Simulation summary

At the DFT (r2SCAN) level, a Ga atom (bonded to 4 O; 3.44 Å from the defect) at an O vacancy holding one H (charge +1; as H on metal; the missing O was bonded to 1 In and 2 Ga; nearest metals Ga at 1.9 Å, Ga at 1.9 Å, In at 2.4 Å, In at 3.4 Å and Ga at 3.5 Å) in indium gallium oxide (amorphous, 1 In per 1 Ga) (remark: such values missed their lab check; a learned potential made the glass) shows a ⁷¹Ga C_Q of 17.0 MHz and an asymmetry parameter of the nuclear quadrupole interaction of 0.30.
According to DFT (r2SCAN), a Ga atom (bonded to 4 O; 3.08 Å from the defect) at an O vacancy holding two H (charge 0; as two H on metals; the missing O was bonded to 1 Ga and 3 Zn; nearest metals Zn at 2.0 Å, Ga at 2.2 Å, Zn at 2.3 Å, Zn at 2.3 Å and Ga at 3.3 Å) in amorphous Ga-Zn oxide (Ga:Zn = 1:2) (remark: such values missed their lab check; a learned potential made the glass; the sign means little, as η is near 1) has a ⁷¹Ga C_Q of -8.3 MHz and an asymmetry parameter of the nuclear quadrupole interaction of 0.92.
At the HSE06 on r²SCAN geometries level, a Ga atom (bonded to 5 O; to 4 O without the defect; 2.63 Å from the defect) at an O vacancy holding two H (charge +2; as one H on metal and a hydroxyl; the missing O was bonded to 3 In and 1 Ga; nearest metals In at 2.1 Å, In at 2.2 Å, Ga at 2.4 Å, In at 2.4 Å and Ga at 3.7 Å) in non-crystalline In–Ga–Zn oxide with [In]:[Ga]:[Zn] = 3:2:1 (remark: such values missed their lab check; a learned potential made the glass; the sign means little, as η is near 1) shows a ⁷¹Ga C_Q of 9.9 MHz.
At the r²SCAN with semicore states level, a Ga atom (bonded to 4 O at 1.81 to 1.90 Å) in non-crystalline In–Ga–Zn oxide with [In]:[Ga]:[Zn] = 2:1:3 (defect-free, melt-quenched sample 5) (remark: such values missed their lab check; a learned potential made the glass) shows a ⁷¹Ga C_Q of 20.4 MHz.